Computed values

Task: estimate the r2SCAN result for SnGeSi [#44] (+3% [100] uniaxial strain).
Answer: longest Ge–X distance (X = first-shell neighbor) 2.614 angstrom and average Poisson strain -0.642 %

Task: estimate the PBEsol result for FeGe2 [Fmmm] (-1% biaxial strain in the (001) plane).
Answer: longest Ge–X distance (X = first-shell neighbor) 3.084 angstrom and strain component in the direction normal to (001) 0.541 %

Q: What does r2SCAN give for ordered PtGe₀.₂₅Si₀.₇₅ [#26] (+2% [010] uniaxial strain)?
A: The longest Ge–X distance (X = first-shell neighbor) is 2.934 angstrom and the average Poisson strain is -0.659 %.

Q: What does PBEsol give for PtNi₃Ge₂Si₂ [#6] (-0.5% [010] uniaxial strain)?
A: The longest Ge–X distance (X = first-shell neighbor) is 2.882 angstrom and the average Poisson strain is 0.193 %.

Task: estimate the r2SCAN result for Si₈C₅Ge₃ [#8] (-2.4% [001] uniaxial strain).
Answer: longest Ge–X distance (X = first-shell neighbor) 2.329 angstrom and average Poisson strain 0.575 %

Q: What does PBE give for IrPtGe2 [Pmc21]?
A: The longest Ge–X distance (X = first-shell neighbor) is 3.021 angstrom.

Q: What does PBE give for Si2GeO6 [C222] (-0.8% uniaxial strain along [100])?
A: The longest Ge–X distance (X = first-shell neighbor) is 1.744 angstrom and the average Poisson strain is 0.280 %.

Q: What does PBEsol give for ordered Sn₀.₅Ge₀.₅O₂ [#65] (+2.4% [010] uniaxial strain)?
A: The longest Ge–X distance (X = first-shell neighbor) is 1.950 angstrom and the average Poisson strain is -0.191 %.

Q: What does PBEsol give for NbNiGe₂Si₂ [#5] (pressure: 5 GPa)?
A: The longest Ge–X distance (X = first-shell neighbor) is 2.754 angstrom and the volumetric strain is -3.686 %.

Task: estimate the PBE+D3(BJ) result for GeF₂ [#62] (ε_biax = +3% in the (010) plane).
Answer: longest Ge–X distance (X = first-shell neighbor) 1.996 angstrom and strain component in the direction normal to (010) -0.944 %

Task: estimate the PBEsol result for Ge2STe [Cm] (-3% biaxial strain in the (100) plane).
Answer: longest Ge–X distance (X = first-shell neighbor) 3.103 angstrom and strain component in the direction normal to (100) 3.486 %

Q: What does PBEsol give for TiVGe2 [Pmmm] (at 4.5 GPa)?
A: The longest Ge–X distance (X = first-shell neighbor) is 2.896 angstrom and the volumetric strain is -2.966 %.

Q: What does PBEsol give for Sn₅Ge [#22] (ε_biax = -1% in the (001) plane)?
A: The longest Ge–X distance (X = first-shell neighbor) is 3.083 angstrom and the strain component in the direction normal to (001) is 0.798 %.

Q: What does r2SCAN give for ordered Sn₀.₄₃₇₅Ge₀.₁₈₇₅Si₀.₃₇₅ [#6] (ε_biax = +3% in the (010) plane)?
A: The longest Ge–X distance (X = first-shell neighbor) is 2.777 angstrom and the strain component in the direction normal to (010) is -1.749 %.

Q: What does PBEsol give for Ge₂BiSb₃Te₈ [#8] (-2.4% [100] uniaxial strain)?
A: The longest Ge–X distance (X = first-shell neighbor) is 3.431 angstrom and the average Poisson strain is 0.643 %.

Task: estimate the PBE result for FeNiGe2 [Pmc21].
Answer: longest Ge–X distance (X = first-shell neighbor) 2.819 angstrom

Q: What does PBEsol give for Y₂HfGeO₇ [#8] (+0.8% [010] uniaxial strain)?
A: The longest Ge–X distance (X = first-shell neighbor) is 1.800 angstrom and the average Poisson strain is -0.252 %.

Task: estimate the PBE result for ordered Sn₀.₂₅Ge₀.₃₇₅Si₀.₃₇₅ [#8] (+1% [100] uniaxial strain).
Answer: longest Ge–X distance (X = first-shell neighbor) 2.680 angstrom and average Poisson strain -0.181 %

Task: estimate the r2SCAN result for SnSi₃C₂Ge₂ [#6] ([001]–[010] shear strain: +3.6%) (remark: doubtful: a label or description may not fit the structure that was computed).
Answer: longest Ge–X distance (X = first-shell neighbor) 3.137 angstrom

Task: estimate the LDA result for CoNiGeSi [#31] (+1.2% [010] uniaxial strain).
Answer: longest Ge–X distance (X = first-shell neighbor) 2.690 angstrom and average Poisson strain -0.563 %

Q: What does PBEsol give for GeSi₅ [#10] (pressure: 1 GPa)?
A: The longest Ge–X distance (X = first-shell neighbor) is 2.433 angstrom and the volumetric strain is -1.077 %.

Q: What does PBEsol give for TiTaGe₂ [#25]?
A: The longest Ge–X distance (X = first-shell neighbor) is 3.033 angstrom.

Task: estimate the PBE result for GeSi2 [Cm] (-0.8% uniaxial strain along [010]).
Answer: longest Ge–X distance (X = first-shell neighbor) 2.482 angstrom and average Poisson strain 0.143 %

Task: estimate the r2SCAN result for PdNiGe₂ [#26].
Answer: longest Ge–X distance (X = first-shell neighbor) 2.891 angstrom